formula	case	method	remark	result
inward diffusion of Cl at the Al-terminated θ-CuAl2(001) surface	1.4 Cl atoms/nm², from its most stable site up to 2.15 Å deep to that 2.15 to 4.3 Å deep	r²SCAN+rVV10 + harmonic transition-state theory on rescaled rev-vdW-DF2 geometries and vibrations	not checked against measurements	decimal logarithm of the rate constant k in reciprocal seconds at 200 °C 5.6; decimal logarithm of the rate constant k in reciprocal seconds at 300 °C 6.8; decimal logarithm of the rate constant k in reciprocal seconds at 400 °C 7.7
a-Na2Si2O5	reaction Na-O + H2O → Na-OH + H-O of one molecule with one Na-O bond, one representative site: d(Na–O) = 2.2 Å, attacked Na neighbors 6 O, leaving O neighbors 1 Si + 3 Na, ∠Na–O–X = 93°, 103°, 124° from this bond	transition-state theory on r²SCAN+rVV10	not checked against measurements; a learned potential made the glass; other bonds change too; may be several orders of magnitude too high; the search is unsure in glasses with a metal; includes the molecule's move from another atom, where it may react more easily; the attacked bond doesn't fully break; no tunnelling or back reaction	log₁₀ k (k in s⁻¹, from the reactant complex, 25 °C) -6.8
a-TiO2	reaction Ti-O + H2O → Ti-OH + H-O of one molecule with one Ti-O bond, one bond chosen for a low-lying TS, d(Ti–O) = 1.88 Å, ∠Ti–O–Ti = 101° and 127° from this bond, 5 O on the attacked Ti, 3 Ti on the leaving O	transition-state theory on r²SCAN+rVV10	not checked against measurements; a learned potential made the glass; other bonds change too; may be several orders of magnitude too high; the search is unsure in glasses with a metal; the attacked bond doesn't fully break; no tunnelling or back reaction	log₁₀ k (k in s⁻¹, from the reactant complex, 25 °C) 2.1; log₁₀ of the pseudo-first-order rate constant per bond in s⁻¹, in equilibrium with gas at 1 bar and 25 °C 2.1
outward diffusion of O at the Al/Sc-terminated Al3Sc(111) surface	the most weakly bound atom of an adsorbed layer of 10.3 O atoms/nm² (9 per cell), with the others left on the surface, from its most stable site 2.15 to 4.3 Å deep to that up to 2.15 Å deep	rev-vdW-DF2 + harmonic transition-state theory	not checked against measurements; the layer reconstructs the surface, and other reconstructions may be lower; a lower minimum on the inner side makes the barrier from there higher	decimal logarithm of the rate constant k in reciprocal seconds at 200 °C 9.6; decimal logarithm of the rate constant k in reciprocal seconds at 300 °C 10.2; decimal logarithm of the rate constant k in reciprocal seconds at 400 °C 10.7
C migration (outward) at CoSi2(111) (Si termination)	areal density 2.0 C atoms/nm², from the strongest binding site no more than 2.58 Å below the surface to the strongest one on it	r²SCAN+rVV10 + harmonic transition-state theory on rescaled rev-vdW-DF2 geometries and vibrations	not checked against measurements; the thin clean slab is slightly more stable with its upper planes slid	decimal logarithm of the rate constant k in reciprocal seconds at 200 °C 10.1; decimal logarithm of the rate constant k in reciprocal seconds at 300 °C 10.6; decimal logarithm of the rate constant k in reciprocal seconds at 400 °C 11.0
outward diffusion of N at the Si-terminated MnP-type RhSi(011) surface	axes b < a < c, 1.3 N atoms/nm², from its most stable site up to 2.15 Å deep to that on the surface	r²SCAN+rVV10 + harmonic transition-state theory on rescaled rev-vdW-DF2 geometries and vibrations	not checked against measurements	decimal logarithm of the rate constant k in reciprocal seconds at 200 °C 6.1; decimal logarithm of the rate constant k in reciprocal seconds at 300 °C 7.3; decimal logarithm of the rate constant k in reciprocal seconds at 400 °C 8.2
inward transport of nitrogen atoms at the (110)-oriented tantalum surface	1.6 N atoms/nm², from the lowest-energy site within 2.15 Å below the surface to the lowest-energy site at a depth of 2.15–4.3 Å	RPBE + harmonic transition-state theory on rescaled rev-vdW-DF2 geometries and vibrations	-	decimal logarithm of the rate constant k in reciprocal seconds at 200 °C -3.0; decimal logarithm of the rate constant k in reciprocal seconds at 300 °C -0.2; decimal logarithm of the rate constant k in reciprocal seconds at 400 °C 1.8
carbon outdiffusion at the silicon-terminated (111) surface of C54 TiSi2	axes a < b < c, 1.5 C atoms/nm², from its most stable site up to 2.15 Å deep to that on the surface	RPBE + harmonic transition-state theory on rescaled rev-vdW-DF2 geometries and vibrations	not checked against measurements; the clean surface is partly reconstructed; a host atom moved far off its site	decimal logarithm of the rate constant k in reciprocal seconds at 200 °C 6.7; decimal logarithm of the rate constant k in reciprocal seconds at 300 °C 7.8; decimal logarithm of the rate constant k in reciprocal seconds at 400 °C 8.5
hydrogen diffusion toward the stepped Mo(321) surface from below	without tunnelling corrections, from the most favourable site 2.15–4.3 Å deep to the most favourable one in the first 2.15 Å below the surface, 1.8 H atoms/nm²	rev-vdW-DF2 + harmonic transition-state theory	-	decimal logarithm of the rate constant k in reciprocal seconds at 200 °C 10.8; decimal logarithm of the rate constant k in reciprocal seconds at 300 °C 11.3; decimal logarithm of the rate constant k in reciprocal seconds at 400 °C 11.6
the gas-phase reaction Si(CH3)3(OH) → Si(CH3)2(O) + CH4	-	transition-state theory on r²SCAN-D4//PBE0-D3(BJ) with Lindemann falloff	the same calculation in ωB97M-V missed its lab check on main-group rates	log10 of the pressure-dependent rate constant in s⁻¹ at 300 °C and 100 Pa of N2 -9.4
gas-phase reaction Al(CH3CH(CH2)CH3)2(CH3O) → Al(CH3CH(CH2)CH3)(CH3O)(CH3) + CH3CHCH2	-	transition-state theory on ωB97M-V//PBE0-D3(BJ) with Lindemann falloff	this method missed its lab check on main-group rates	log10 of the pressure-dependent rate constant in s⁻¹ at 300 °C and 100 Pa of N2 -1.9
outward H diffusion at Ru(10-10)	hydrogen at 1.4 atoms/nm², resurfacing from the most favorable site at most 2.15 Å deep to the most favorable surface site, quantum tunneling not included	rev-vdW-DF2 + harmonic transition-state theory	-	decimal logarithm of the rate constant k in reciprocal seconds at 200 °C 11.2; decimal logarithm of the rate constant k in reciprocal seconds at 300 °C 11.5; decimal logarithm of the rate constant k in reciprocal seconds at 400 °C 11.8
a-SiBCN containing 8 at.% H (Si28B24N54C8H10 cell)	reaction B-C + H2 → B-H + H-C of one molecule with one B-C bond, one site chosen for a low TS energy: bond length 1.64 Å, B under attack bound to 1 N and 2 C, departing C bound to 2 B and 2 Si at 91°, 117° and 121° from the bond	transition-state theory on r²SCAN+rVV10	not checked against measurements; the glass is a bond-switching model; other bonds change too; this glass's gap and easiest reactions may be those of defects; no tunnelling or back reaction	log₁₀ k (k in s⁻¹, from the reactant complex, 400 °C) 3.4; log₁₀ of the pseudo-first-order rate constant per bond in s⁻¹, in equilibrium with gas at 1 bar and 400 °C 1.1; log₁₀ k (k in s⁻¹, from the reactant complex, 900 °C) 5.8; log₁₀ of the pseudo-first-order rate constant per bond in s⁻¹, in equilibrium with gas at 1 bar and 900 °C 3.3
inward transport of nitrogen atoms at the (100)-oriented copper surface	1.7 N atoms/nm², from the lowest-energy site within 2.15 Å below the surface to the lowest-energy site at a depth of 2.15–4.3 Å	r²SCAN+rVV10 + harmonic transition-state theory on rescaled rev-vdW-DF2 geometries and vibrations	-	decimal logarithm of the rate constant k in reciprocal seconds at 200 °C 7.0; decimal logarithm of the rate constant k in reciprocal seconds at 300 °C 8.1; decimal logarithm of the rate constant k in reciprocal seconds at 400 °C 8.8
gas-phase reaction Al(CH3CH(CH3)O)(C2H5)2 → Al(C2H5)2(CH3) + CH3CHO	-	transition-state theory on CCSD(T)//PBE0-D3(BJ) with Lindemann falloff	the same calculation in ωB97M-V missed its lab check on main-group rates; the saddle lies below the separated products	log10 of the pressure-dependent rate constant in s⁻¹ at 300 °C and 100 Pa of N2 -2.2
gas-phase reaction CH3NC(CH3)NCH2 → CH3NCCH2 + CH2NH	-	transition-state theory on ωB97M(2)//PBE0-D3(BJ) with Lindemann falloff	the same calculation in ωB97M-V missed its lab check on main-group rates	log10 of the pressure-dependent rate constant in s⁻¹ at 300 °C and 100 Pa of N2 -14.9